First-principles data

- chalcopyrite InLiS2 [I-42d]: the relaxation of a second structure type (r2SCAN+rVV10) calculated change of the functional's gap to the α-NaFeO2-type form -0.57 eV, change of volume to the α-NaFeO2-type form -17.5 %
- CuTi2SbO6 [Cmmm]: r2SCAN+rVV10 energy of formation -2.30 eV per atom
- CuNiSi2 [Pmmn]: r²SCAN energy of formation -0.27 eV per atom
- MnBr2 [P-3m1]: r2SCAN+U+rVV10 density 4.48 g/cm³, energy above competing phases 15 meV/atom [expt.: MnBr2 (CdI2 type, P-3m1): density 4.385 g/cm³ (298 K, pycnometry in toluene)]
- Cu3Ga2In3P2S6 [Cm]: r2SCAN+rVV10 shear modulus 33 GPa, Young's modulus 87 GPa
- BO6PdTa [C2/c]: r²SCAN net moment 0.00 μB per atom
- MnO3Tc(01-12) [R3c]: r2SCAN+U (remark: may be polar) surface energy 1.38 J/m²
- SrMgFe4O8 [P63/mcm]: HSE06 volume 12.3 Å³ per atom
- Fe3Ni(20-21) [P63/mmc]: r²SCAN surface energy 1.72 J/m²
- GaMoO5Zn2 [R3m]: r2SCAN+U bulk modulus 180 GPa
- CHf6Zr2 [P-3m1]: r²SCAN density 11.30 g/cm³, energy above competing phases 29 meV/atom, cohesive energy 6.59 eV/atom, states at Fermi level 0.61 per eV per atom
- YSbSe4 [Cm]: r2SCAN+rVV10 net moment 0.00 μB per atom
- CaS4Sc2 [Pnma]: HSE06 calculated band gap 2.26 eV
- Ag23Cd15S9Zn6 [P-4m2]: r2SCAN+rVV10 density 7.88 g/cm³, energy above competing phases 37 meV/atom, cohesive energy 2.78 eV/atom, states at Fermi level 0.18 per eV per atom
- TaMoMn4 [F-43m]: r²SCAN volume 14.1 Å³ per atom
- Na3Os5Pb2 [P-3m1]: r²SCAN energy of formation -0.04 eV per atom